{"formula": "gas-phase dissociative ionization e⁻ + Mo(iPr)F5 → Mo(iPr)F4 + F⁺ + 2 e⁻", "xc": "ωB97M-V//ωB97X-D3(BJ)", "remark": "not checked against measurements", "Eth (thermochemical, 0 K) [eV]": 20.69}
{"formula": "dissociation of adsorbed BH3 into adsorbed BH2 and H on Cl-precovered Mo(110) (8.9 Cl atoms per nm²)", "case": "simulation cell of 1.12 nm² in the surface plane", "xc": "harmonic transition-state theory on RPBE//rev-vdW-DF2", "remark": "the layer rearranges into a higher form than its reference, and a lower one may exist", "log10(k1/s⁻¹), forward step, T = 200 °C": 10.4, "log10(k1/s⁻¹), forward step, T = 300 °C": 10.8, "log10(k1/s⁻¹), forward step, T = 400 °C": 11.1, "log10 of the reverse rate constant in s⁻¹ at 300 °C, per site at unit coverages": 9.3}